At the r2SCAN+rVV10 level, the band of the bend of OH bonded to Hf and Zr (mixed with the Hf-O stretch of OH bonded to Hf and Zr; the lower in wavenumber of 2 such; one mode per cell) at the reacting site after the step Hf-O-H* + ZrCl4 → Hf-O-ZrCl3* + HCl (earlier: HfCl4 binds at O-H and loses Cl as HCl, then H2O replaces the grafted group's Cl with OH, releasing HCl (three times)) on hydroxylated α-cristobalite SiO2(101) (single silanols, 4.9 OH/nm²) (1.6 nm² surface cell) (remark: such values missed their lab check in r2SCAN+rVV10; the product may have lower forms) shows a harmonic frequency of 478 cm-1.

According to PBEsol, the band of the torsion of CH3 bonded to N (mixed with the torsion of CH3 bonded to C; Hf-N stretch of N bonded to two C and Hf; one mode per cell) at the reacting site after the step Si-H* + Hf(NEtMe)4 → Si-Hf(NEtMe)3* + HNEtMe on Si(111):H with one H on every atop site (1.2 nm² surface cell) (remark: the product may have lower forms) has a harmonic frequency of 287 cm-1.